Simulation summary

We ran r²SCAN+rVV10 on an O atom (in H2HfO2; bonded to H and Hf; one of 2 alike) of the adsorbed product of the step O-H* + O-Hf(OH)3* → (O)2Hf(OH)2* + H2O (earlier: HfCl4 binds at O-H and loses Cl as HCl, then H2O replaces the grafted group's Cl with OH, releasing HCl (three times)) on amorphous SiO2 with a surface OH density of 4.1 nm⁻² (adsorbed at a surface density of 0.69 × 10¹⁴ per cm²) (remark: one small patch, and a learned potential made the glass; the surface is metastable, as it has a lower form; the product may have lower forms) and found that its O–H bond length is 0.95 Å, its O–Hf bond length is 1.90 Å and its perpendicular height above the outermost heavy atom of the adsorbate-free substrate is 2.2 Å. When a surface O atom (bonded to H and 2 Al; donating an H bond to O; 2.6 Å below the adsorbate-free surface's top heavy atom) beside intact adsorbed HfBr4 on amorphous Al2O3 with a surface OH density of 7.2 nm⁻² (adsorbed at a surface density of 0.90 × 10¹⁴ per cm²) is calculated with r²SCAN+rVV10 (remark: one small patch, and a learned potential made the glass; the surface is metastable, as it has a lower form; a bond of the surface opens), the O–H bond length is 0.99 Å, the distance from O to its nearest bonded Al neighbour is 1.78 Å, the distance from O to its farthest bonded Al neighbor is 1.79 Å and the H-bond distance between its own H and the accepting O atom is 1.76 Å.